Computed values

* transition state of the gas-phase protolysis WH2Cp2 + CH3C(O)OH → WH2(CH3C(O)O)Cp + CpH, S = 0 pathway: ωB97X-D3(BJ) breaking tungsten–carbon bond distance 2.19 Å, MBO(W–C) for the breaking bond 2.52, breaking hydrogen–oxygen bond distance 1.95 Å, MBO(H–O) for the breaking bond 0.00, distance between the W and O atoms of the bond being made 2.93 Å, Mayer bond index for the forming W-O bond 0.22
* amorphous Al2O3 between W(110) electrodes with 6.2 more O per nm², W atom (bonded to 2 O at 2.10 to 2.17 Å and 7 W at 2.64 to 3.19 Å; bonded to the added O; in the electrode's outer plane) at interstitial O (1.4 Å outside the electrode's outer plane) in a stack: PBEsol ΔSCF on r²SCAN geometries (remark: atoms' shifts narrowly missed their lab check; one small model of the interface; the stack has a lower, rebuilt form) W 4f core-level shift relative to the same atom in the defect-free structure 0.32 eV, initial-state contribution to the W 4f core-level shift relative to the same atom without the defect 0.34 eV, final-state term of ΔEB(W 4f) relative to the same atom in the defect-free model -0.02 eV
* m-HfO2(-111) carrying 2.3 terminal OH/nm², 2.3 bridging OH/nm² and 2.3 H2O/nm², reaction O-H* + AlMe3 → O-AlMe2* + CH4 (first ligand exchange), 1.31 nm² surface cell: rev-vdW-DF2//r²SCAN+rVV10 (remark: not checked against measurements; other bonds change too) adsorption energy before reaction (negative if bound) -1.32 eV
* Ge(111) with one H on each top Ge atom, etch step (*Ge)SiI3 + I(g) → *Ge• + SiI4(g) (I• breaking the last Si-Ge back bond, from the Si side), 1.25 nm² surface cell: r²SCAN+rVV10 (remark: this method missed its lab check on barriers; a barrierless path may exist; its electronic state is in doubt; semilocal DFT tends to lower or remove radicals' barriers) Ea,rev (from the adsorbed products) 0.85 eV
* indium zinc oxide (amorphous, 1 In per 3 Zn), In atom (with a share of the trapped electrons; neighbours O at 2.11, 2.22 and 2.27 Å; nearest metal Zn at 2.72 Å; 1.88 Å from the defect) at an O vacancy holding one H (charge -1; as H on metal; the missing O was bonded to 3 In and 1 Zn; nearest metals Zn at 1.8 Å, In at 1.9 Å, Zn at 2.0 Å, In at 2.8 Å and In at 3.7 Å): HSE06 on r²SCAN geometries (remark: such values missed their lab check, which had only other elements; a learned potential made the glass; it may ionize in a larger cell; metals trap two of the electrons, and in HSE06 such forms are almost never as stable as charge +1; includes a lasting rearrangement of the glass) C_Q (e²qQ/h) of ¹¹⁵In -455 MHz, EFG asymmetry parameter η 0.33
* gallium zinc oxide (amorphous, 1 Ga per 2 Zn), Zn atom (bonded to 4 O; 3.38 Å from the defect) at an O vacancy holding two H (charge +2; as one H on metal and a hydroxyl; the missing O was bonded to 4 Zn; nearest metals Zn at 1.8 Å, Zn at 1.9 Å, Zn at 2.1 Å, Zn at 2.4 Å and Zn at 3.4 Å): LAK on r²SCAN geometries (remark: such values missed their lab check; a learned potential made the glass; the sign means little, as η is near 1) nuclear quadrupole coupling constant C_Q of ⁶⁷Zn 16.0 MHz
* AlH(CH3)2/NiAl(110) (Al/Ni termination, Cp precoverage 3.7 nm⁻²), surface cell area 1.64 nm²: r²SCAN+rVV10//rev-vdW-DF2 (remark: the same calculation in rev-vdW-DF2 missed its lab check on clean surfaces; the layer rearranges into a higher form than its reference, and a lower one may exist) E_ads (negative if bound) -1.49 eV
* hydroxyl-terminated wurtzite ZnO(0001) with bridging OH at a surface density of 5.6 nm⁻², C atom (in C6H15InN; bonded to 2 H, N and C) of the adsorbed product of the step O-H* + InMe2(dmp) → O-InMe(dmp)* + CH4 (dmp = 3-dimethylaminopropyl), surface concentration Γ = 0.92 nm⁻²: PBEsol ΔSCF on r²SCAN+rVV10 geometries (remark: its lab check passed, but had no case like this; the slab has an unscreened polarization field; the slab's own field lowers the top's lines by roughly 0.2 eV against the substrate's; the product may have lower forms) C 1s BE (vs. E_vac of the adsorbate-free surface, one-point calibration to experiment) 289.36 eV
* the reaction CH3CH2I* → CH2CH2I* + H* on Rh(111) precovered with 1.9 (Cp) per nm², 1.57 nm² cell: harmonic transition-state theory on RPBE//rev-vdW-DF2 (remark: an adsorbed state may be short-lived; only an estimate, as no saddle converged; further bonds break past the saddle) base-10 logarithm of the per-site reverse rate constant in s⁻¹ at 300 °C and unit coverages 6.8
* inward diffusion of H at the ferromagnetic Ni(111) surface, the most weakly bound atom of an adsorbed layer of 10.5 H atoms/nm² (5 per cell), with the others left on the surface, from its most stable site up to 2.15 Å deep to that 2.15 to 4.3 Å deep, no tunneling: RPBE + harmonic transition-state theory on rescaled rev-vdW-DF2 geometries and vibrations (remark: not checked against measurements) log₁₀ rate constant (s⁻¹) at 200 °C 7.2, log₁₀ rate constant (s⁻¹) at 300 °C 8.2, log₁₀ rate constant (s⁻¹) at 400 °C 8.9
* non-crystalline Si2N2O with functional groups at areal densities of 1.7 nm⁻² (NH2), 3.4 nm⁻² (OH) and 3.4 nm⁻² (NH), etch step (*NH)2(*O)SiF + HF(g) + H2O(g) → (*NH)2SiF2 + *OH + H2O(g) (HF breaking the Si-O back bond, with H2O as the proton's relay), on the Si atom starting with Si–F (1.59 Å), Si–O (1.64 Å) and Si–N (1.69, 1.71 Å) bonds, rupture of the 1.64 Å bond, 1.18 nm² per cell: transition-state theory on RPBE//r²SCAN+rVV10 (remark: r2SCAN+rVV10 missed its lab check on barriers; a lower path may exist; a proton is already shared or passed in the adsorbed state; its edge-sharing tetrahedra may be unusually reactive; one patch of a glass that a learned potential made; one site of one small amorphous model; the surface is metastable, as it has a lower form) log10(k/s⁻¹) for barrier crossing from the adsorbed state at 25 °C -31.6, log10(k/s⁻¹) for barrier crossing from the adsorbed state at 250 °C -12.9, log10(k/s⁻¹) for barrier crossing from the adsorbed state at 600 °C -2.9
* tetragonal TaAs (tantalum monoarsenide) [I4_1md, tetragonal], freestanding (001) thin film (t = 2.34 nm), 16-atomic-layer slab, asymmetrically terminated, topmost layer Ta, 300 K, J ∥ lower-σ in-plane <100> axis: RPBE on rescaled r²SCAN geometries (remark: not checked against measurements; a lower magnetic state may have been missed; the relaxation wasn't fully converged) ballistic conductance per unit width 6.73 G₀/nm, specific ballistic conductance Gb/A 0.220 ×10¹⁵ S/m², ballistic conductance per unit area relative to bulk 5.44, (σ/τ)/(σ/τ)_bulk at equal constant τ 3.84, majority-spin ballistic conductance fraction G_maj/(G_maj + G_min) 50 %
* the reactant complex of the gas-phase protolysis IrCl3 + (CH3)3CNH2 → Ir((CH3)3CNH)Cl2 + HCl, triplet: PBE0-D3(BJ)//ωB97X-D3(BJ) (remark: not checked against measurements; strong spin-orbit coupling is left out) enthalpy minus the summed enthalpies of the isolated reactants, all at 298 K -190.9 kJ mol⁻¹
* decomposition of SiH3CH3* to SiH2CH3* + H* over silicon-terminated tetragonal WSi2(112) with preadsorbed chlorine (8.0 atoms/nm²), surface cell area 1.24 nm²: RPBE//rev-vdW-DF2 (remark: the surface itself rearranges; the layer rearranges into a higher form than its reference, and a lower one may exist; the layer rearranges into a lower form than its reference; the layer has a lower arrangement that the search missed; counts from the reactant's rearranged layer; the top may be too high, as its layer is in a higher form than the reactant's; may include a further rebuilding of the surface) reverse activation energy relative to the separately adsorbed products 1.68 eV
* clean rutile SnO2(110), ordered monolayer of the sulfonic acid C6H6O3S (R-SO3H → RSO3* + H*, R = phenyl, H* on a surface anion), molecular coverage 4.66 nm⁻², 2 per periodic cell: rev-vdW-DF2 (remark: this kind of calculation missed its lab check; sensitive to the slab's thickness; such changes were mostly too negative; not every molecule is bonded to the surface) WF shift vs. uncoated substrate (flat-band vacuum-level step) -2.01 eV
* amorphous InGaZnO4 of low density (4.75 g/cm³), O atom (of those within 4 Å) whose 1s level changes most at an O vacancy (charge 0): r²SCAN with a full core hole (remark: such values missed their lab check; a learned potential made the glass; some sites aren't minima in HSE06; some sites include a lasting rearrangement of the glass) O K-edge XAS centroid (528–548 eV, 1 eV broadening, calibrated to the measured ZnO peak), averaged over the 5 sites bonded to 2 In and 1 Zn 538.36 eV, spectral center of mass of the oxygen K-edge XAS within 528–548 eV, after 1 eV broadening and alignment to the measured ZnO peak, mean over the 6 oxygen sites whose bonded neighbors are 1 indium, 1 gallium and 1 zinc 538.46 eV, mean change in the oxygen K-edge X-ray absorption onset energy of the same atom on introducing the defect (32 sites) -0.42 eV, O K-edge absorption onset shift relative to the same atom without the defect, minimum over 32 sites -1.38 eV, change in onset energy of an atom's O K-edge absorption on introducing the defect, highest of 32 sites 0.25 eV, SD (1σ) of the shift in O K-edge XANES onset energy over 32 sites 0.40 eV
* 2H-MoTe2 (P63/mmc) with C on 2.08% of the Te sites (5.4×10²⁰ cm⁻³), bulk layered crystal, periodic array of neutral dopants, at the undoped r2SCAN+rVV10 lattice, no spin-orbit coupling: r²SCAN on r²SCAN+rVV10 geometries (remark: not checked against measurements) VBM shift upon doping, with host-core alignment -0.089 eV, fraction of spectral weight preserved at the valence band edge 84 %, carbon character of the valence band edge 1.5 %, dopant-induced CB edge shift (host-core reference) 0.006 eV, fraction of spectral weight preserved at the conduction band edge 92 %, atom-projected weight of C at the conduction band edge EC 1.8 %
* amorphous Ga-Zn oxide (Ga:Zn = 2:1), O atom (bonded to 2 Ga and 1 Zn; 3.65 Å from the defect) at interstitial H (charge -1; as a hydroxyl; nearest metals Zn at 2.3 Å, Ga at 2.4 Å, Ga at 2.5 Å, Ga at 2.7 Å and Ga at 2.8 Å): r²SCAN (remark: not checked against measurements; a learned potential made the glass; metals trap two of the electrons; includes a lasting rearrangement of the glass; without the cell's charged background, about 0.2 eV higher per unit of positive charge; with the core hole its sign may differ) ΔEB(O 1s, initial state) with respect to the pristine-film O average 0.15 eV, defect-induced initial-state shift in the O 1s binding energy of the same atom 0.17 eV
* gas-phase dissociative ionization e⁻ + GaMe(NMe2) → GaMe + NMe2⁺ (rearranged) + 2 e⁻: B2GP-PLYP-D3(BJ)//ωB97X-D3(BJ) (remark: not checked against measurements) thermochemical onset at 0 K 7.36 eV
* hydroxylated (-111) surface of monoclinic ZrO2 with 4.5 bridging OH groups per nm², N atom (in C4H13N2Si; bonded to 2 C and Si) of the adsorbed product of the step O-H* + SiH(NMe2)3 → O-SiH(NMe2)2* + HNMe2, surface concentration Γ = 0.75 nm⁻²: r²SCAN+rVV10 (remark: the product may have lower forms) d_N-C 1.45 Å, d_N-Si 1.71 Å, perpendicular height above the outermost heavy atom of the adsorbate-free substrate 2.6 Å
* interstitial H in amorphous In-Ga-Zn oxide (In:Ga:Zn = 2:2:1), 168-atom sample no. 6: HSE06 (relaxed in HSE06) + transition-state theory with r²SCAN prefactors (remark: a learned potential made the glass; the activation energy is too high, to judge by measurements; corrected for the glass's own relaxation) Ea of defect diffusion in charge state +1, 100–400 °C 1.09 eV, log10 D0 (cm²/s), q = +1, 100–400 °C -1.8
* amorphous SiO2 structure of typical density obtained via bond-switching moves, reaction Si-O + HCl → Si-Cl + H-O of one molecule with one Si-O bond, scission of one 1.63 Å bond chosen for its low-energy product, with 4 O around the attacked silicon and 2 Si subtending 130° at the leaving oxygen: r²SCAN+rVV10 (remark: barely checked against measurements; the glass is a bond-switching model; probably about 0.2 eV too low, to judge by coupled cluster on molecules) reaction barrier measured from the free molecule and the empty glass 0.77 eV, barrier height from the molecule's lowest-energy configuration adjacent to the bond 1.10 eV
* glassy In2O3, O atom (neighbours In at 2.21 Å (which has 6 O), In at 2.28 Å (6 O), In at 2.30 Å (5 O), In at 2.32 Å (4 O); 2.46 Å from the defect) at an O vacancy with one H 3.3 Å away (charge 0; as H on metal; the missing O was bonded to 3 In; the metals nearest to the vacant site are In at 1.6 Å, In at 2.1 Å, In at 2.4 Å, In at 3.1 Å and In at 3.8 Å): HSE06 on r²SCAN geometries (remark: a learned potential made the glass; this form is never the stable one in HSE06) integrated s spin density within the atom's PAW sphere 0.005 electrons, p-orbital spin population in the atom's PAW sphere 0.056 electrons
* a free-standing (101) film of 6 cation layers cut from anatase (I41/amd) TiO2, 2×1 cell, bare, doped with 1 N for O and 1 F for O per 39 Å² cell, dopants in the middle layers: one-shot HSE06 on r²SCAN+rVV10 orbitals and geometries (remark: not checked against measurements; one-shot gaps come out too wide in this compound; the k-mesh can miss a band edge) average electron affinity (EA) of the top and bottom surfaces 4.22 eV, computed bandgap (counting any surface states) 3.74 eV